First-principles data

## Cd3S5TeZn3 (space group P3m1)
GGA-PBEsol results
bulk modulus B_0: 61 GPa

## Cd3HgS2Te2 (space group R3m)
GGA-PBEsol results
heat of formation: -0.39 eV per atom

## BaIrLa (space group P3m1)
PET-MAD-S 1.6 (machine-learned potential) results
heat of formation: -0.46 eV per atom

## AgGe2Li3O6 (space group P21)
r2SCAN+D3(BJ) results
remark: doubtful
hole effective mass m_h* harmonically averaged over directions: 4.154 m0